When the neutral C interstitial in orthorhombic Fe2CoNi3 (Cmmm) (36-atom cell, μi = μi(pure element)) is calculated with DFT (PBEsol), the E_f is 0.64 eV.
When a neutral Te-on-Rh antisite defect (4-fold site) in trigonal Rh2Te (P31m) (Rh-rich limit, 27-atom supercell) is calculated with r2SCAN+SOC (remark: doubtful: it includes the strain energy of another functional's geometry), the E_f is 2.55 eV.
We ran MACE-MPA-0+D3(BJ) (machine-learned potential) on a neutral O vacancy (2-fold site) in orthorhombic MgSn2O3 (Pmmn) (24-atom cell, μi = μi(pure element)) and found that its E_f is 4.33 eV.
When the neutral H interstitial in monoclinic In3AlP3Sb (Cm) (32-atom cell, μi = μi(pure element)) is calculated with vdW-DF3-opt2 (remark: doubtful: it includes the strain energy of another functional's geometry), the E_f is 1.23 eV.
We ran DFT (PBEsol) on a neutral vanadium vacancy (next to 1 Co and 13 V) in tetragonal V8Co (I4/mmm) (Co-rich limit, 27-atom supercell) and found that its E_f is 2.63 eV.
We ran hybrid DFT (HSE06) on the neutral O interstitial in tetragonal Ta8Nb (I4/mmm) (Nb-rich limit, 27-atom supercell) (remark: doubtful: it includes the strain energy of another functional's geometry) and found that its E_f is -4.36 eV.
We ran PET-OMat-S (machine-learned potential) on a neutral Pd vacancy (next to 8 Pd, 2 Pt and 2 V) in orthorhombic VPt2Pd6 (Fmmm) (27-atom cell, μi = μi(pure element)) and found that its E_f is 1.34 eV.
We ran SevenNet-0 (machine-learned potential) on a neutral Eu-on-Zn antisite in EuZn (P4/mmm) (32-atom cell, Zn-rich) and found that its E_f is 1.64 eV.
We ran DFT (PBEsol) on a neutral Cu vacancy in LuCu2O4 (I41/a) (28-atom cell, from the pure elements) and found that its E_f is 2.35 eV.
When a neutral Mo-on-Zr antisite defect (12-fold site) in tetragonal Zr4MoIn3 (P4/mmm) (32-atom cell, μi = μi(pure element)) is calculated with OFR2 (remark: doubtful: it includes the strain energy of another functional's geometry), the E_f is 2.12 eV.
We ran PET-MAD-S 1.6 (machine-learned potential) on the neutral Ag self-interstitial in rhombohedral AgSnBi (R-3m) (24-atom cell, μi = μi(pure element)) and found that its E_f is 0.26 eV.
We ran hybrid DFT (HSE06) on a neutral Co-on-Sc antisite defect in cubic ScCoCuSn (F-43m) (32-atom cell, μi = μi(pure element)) (remark: doubtful: it includes the strain energy of another functional's geometry) and found that its E_f is -5.77 eV.